{"formula": "W7MoSe16", "sg": "P-6m2", "xc": "hybrid DFT (HSE06)", "calculated band-gap energy [eV]": 1.48}
{"formula": "Ga27As25N2", "sg": "P1, No. 1", "xc": "hybrid DFT (HSE06)", "volume per atom [Å³ per atom]": 21.8}
{"formula": "Rb2CeMnO4", "sg": "P2/m", "xc": "r2SCAN+U", "theoretical density [g/cc]": 5.38, "energy above the lowest-energy combination of other phases [meV/atom]": 57}
{"formula": "(100) NiZr2P surface", "sg": "P21/m, No. 11", "case": "no spin", "xc": "DFT (r2SCAN)", "surface formation energy [J m-2]": 2.02}
{"formula": "SnIn2ZnSb4", "sg": "I-42m, No. 121", "xc": "r2SCAN+rVV10", "E_form [eV per atom]": -0.14}
{"formula": "fluorite-type cobalt disilicide", "experimental value": "Young's modulus 160 GPa", "xc": "DFT-PBEsol", "shear modulus [GPa]": 75, "Young modulus [GPa]": 199}
{"formula": "NaMgP", "sg": "P4/nmm", "xc": "hybrid DFT (HSE06)", "calculated band-gap energy [eV]": 2.42}
{"formula": "Na2PbC4O8", "sg": "C2/c, No. 15", "xc": "DFT (r2SCAN)", "E_form [eV per atom]": -1.48}
{"formula": "Ni3MnSc2", "sg": "R-3m, No. 166", "xc": "DFT (r2SCAN)", "average surface energy of the equilibrium crystal shape [J m-2]": 1.905, "flatness of the Wulff polyhedron": 1.01, "crystal elongation from the Wulff construction": 1, "sphericity of the Wulff shape": 0.98, "formation energy of a 5-nanometer particle [eV per atom]": -0.228}
{"formula": "SbAsTe3", "sg": "Cmc21, No. 36", "xc": "rev-vdW-DF2", "E_form [eV per atom]": -0.03}
{"formula": "SnV2C MAX phase", "sg": "P63/mmc, No. 194", "xc": "DFT (r2SCAN)", "compression modulus [GPa]": 138}
{"formula": "lithium niobite (LiNbO2)", "xc": "DFT (r2SCAN)", "net magnetization [μ_B/atom]": 0.00}
{"formula": "(0001) In3Se2 surface", "sg": "R-3m, No. 166", "xc": "RPBE", "remark": "relaxed again to a volume 12% larger than its try's", "E_ads(H) from RPBE [eV]": 0.41, "E_ads of OH (RPBE) [eV]": 0.38, "RPBE adsorption energy difference ΔE_H − ΔE_OH [eV]": 0.03}
{"formula": "GaRuCo4", "sg": "C2/m, No. 12", "xc": "DFT (r2SCAN)", "E_form [eV per atom]": 0.01}
{"formula": "Sr24Hf5ZrO36", "sg": "P-3", "xc": "DFT (r2SCAN)", "net magnetization [μ_B/atom]": 0.00}
{"formula": "La5PSe4", "sg": "R-3m, No. 166", "xc": "r2SCAN+rVV10", "volume per atom [Å³ per atom]": 28.0}